Within r2SCAN meta-GGA, the (0001) surface of ScGa2O2 (R-3m) is found to have a surface energy of 0.20 J/m2.
A (310) slab of K₂Pb₂O₃ (I2₁3, no. 199) was studied in r2SCAN meta-GGA, where its surface energy equals 0.45 J/m2.
Within r2SCAN meta-GGA, a (112̄2) slab of MoAlSi (P3₂12, no. 153) is found to have a surface energy of 2.34 J/m2.
Within r2SCAN+U, MnTiV₄O₁₄ (R3̄, no. 148) is found to have a modulus of rigidity of 38 GPa and an elastic modulus of 80 GPa.
Mg₂NiRhSb₂ (P4̄m2, no. 115) was studied in r2SCAN meta-GGA, where its net magnetic moment μ equals 0.00 μB/atom.
BeGaAsTe (I212121) was studied in r2SCAN+rVV10, where its ΔEf equals -0.39 eV per atom.
Within r2SCAN meta-GGA, a neutral missing N atom (V(N)) in Mn₂TaWN₄ (Pmmn, no. 59) is found to have a change in total supercell magnetisation on introducing a vacancy of 0.14 μ_B.
Within HSE06 hybrid DFT, CrTi₄TaO₁₂ (Cmmm, no. 65) is found to have a calculated electronic band gap of 3.29 eV.
AlV₂Se₄ (P2₁/m, no. 11) was studied in r2SCAN+rVV10, where its ΔEf equals -1.01 eV per atom.
Ga2O3 (R-3m) was studied in DD-r2SCANH with spin-orbit coupling, where its DD-r²SCANH Eg(min. direct) − Eg(fundamental) equals 0.00 eV.
Within DFT (PBEsol), KV2O5 (Pmmn) is found to have a ΔEf of -2.42 eV per atom.
Within r2SCAN meta-GGA, a (100) slab of HfTa₃Co₂ (Fmm2, no. 42) (ISPIN = 1) is found to have a surface energy of 2.74 J/m2.
A (110) slab of KNa₃SiO₄ (P1̄, no. 2) was studied in r2SCAN meta-GGA, where its surface energy equals 0.63 J/m2.
A (110) slab of Mg₄NiV₃P₁₆O₄₈ (P1̄, no. 2) was studied in r2SCAN+U (remark: may be polar), where its surface energy equals 0.94 J/m2.
sodium metavanadate (Cmcm, no. 63) was studied in r2SCAN+U+rVV10, where its modulus of rigidity equals 26 GPa and its elastic modulus equals 68 GPa.
Within DFT (PBEsol), Na₂Sn₂(SO₄)₃ (I2₁3, no. 199) is found to have a net magnetic moment μ of 0.00 μB/atom.
ZnCN2 (P4122) was studied in r2SCAN meta-GGA, where its density equals 3.45 g/cm^3, its decomposition energy ΔEd (compound minus competing phases) equals 43 meV/atom and its cohesive energy per atom equals 4.76 eV per atom.
Within r2SCAN meta-GGA, a (101) slab of Ag₁₅MgCd₈AlGe₇Se₃₂ (P1, no. 1) is found to have a surface energy of 0.33 J/m2.
Sc₄SeS₅ (C2/m, no. 12) was studied in r2SCAN meta-GGA, where its density equals 3.14 g/cm^3, its decomposition energy ΔEd (compound minus competing phases) equals 95 meV/atom and its cohesive energy per atom equals 5.39 eV per atom.
NiAs-type magnesium sulfide (P6₃/mmc, no. 194) was studied in HSE06+D3, where its ΔEf equals -1.69 eV per atom. Experimentally, MgS (Fm-3m) has a formation enthalpy of -84.39 kcal/mol (298 K).
arsenolite (arsenic trioxide) (Fd3̄m, no. 227) was studied in r2SCAN+rVV10, where its density equals 4.04 g/cm^3, its decomposition energy ΔEd (compound minus competing phases) equals 8 meV/atom and its cohesive energy per atom equals 4.20 eV per atom. Measurements on it find a density of 3.87 g/cm³ (cubic) and a cohesive energy of 4.1007 eV per atom (arsenolite, 0 K).
Within r2SCAN meta-GGA, BeAl₄As₄Te (Imm2, no. 44) is found to have a net magnetic moment μ of 0.00 μB/atom.
A (010) slab of SrNb₂Se₄ (Pbcm, no. 57) was studied in r2SCAN meta-GGA, where its surface energy equals 0.75 J/m2.
Within HSE06, as a correction to r2SCAN+rVV10, a (001) slab of K₂Ba₃Hf₂O₅ClF₅ (P4/nmm, no. 129) (against: CdTe) is found to have an E_vac − E_VBM (HSE06) of 5.88 eV and an electron affinity χ calculated with HSE06 of 0.76 eV.
Sr₄GeSi₃O₈(OH)₈ (C2, no. 5) was studied in r2SCAN meta-GGA, where its net magnetic moment μ equals 0.00 μB/atom.
GdAg₈Hg₁₆B₇Se₃₂ (P4̄, no. 81) was studied in HSE06 hybrid DFT, where its calculated electronic band gap equals 0.82 eV.
Within r2SCAN meta-GGA, calcium scandate (Pnma, no. 62) is found to have a density of 3.93 g/cm^3, a decomposition energy ΔEd (compound minus competing phases) of -16 meV/atom and a cohesive energy per atom of 6.75 eV per atom. Measurements on it find a density of 3.89 g/cm³.
Within r2SCAN meta-GGA, Ba7YF17 (F-43m) is found to have a density of 5.03 g/cm^3, a decomposition energy ΔEd (compound minus competing phases) of 19 meV/atom and a cohesive energy per atom of 5.56 eV per atom.
Within r2SCAN meta-GGA, Ni₂RuPt₄Ag₂ (P3̄m1, no. 164) (remark: the magnetic order is undecided) is found to have a highest magnetic moment on any atom of 1.09 μ_B, a net magnetization of 0.27 T, an absolute value of the spin polarization at EF of 34 % and an energy gain of the FM state over the most stable alternative spin configuration of 2 meV per magnetic atom.
KY(C₂O₄)₂·4H₂O (I4₁/a, no. 88) was studied in r2SCAN+rVV10, where its net magnetic moment μ equals 0.00 μB/atom.
Within r2SCAN+U, Ca₃₃Mn₄SnO₃₈ (R3, no. 146) is found to have a calculated electronic band gap of 2.37 eV.
A (11̄0) slab of NaMgAl₁₃Te₂₀ (P1, no. 1) was studied in r2SCAN+rVV10, where its surface energy equals 0.30 J/m2.